Simulation summary

According to r2SCAN, SnGe3O8 in P3221 (element: O) has a mean O 1s core-level shift due to screening of 2.21 eV.
According to r2SCAN, triclinic Cu₃Nb₂O₈ in P1̄, no. 2 (element: O) has a mean O 1s core-level shift due to screening of 1.01 eV.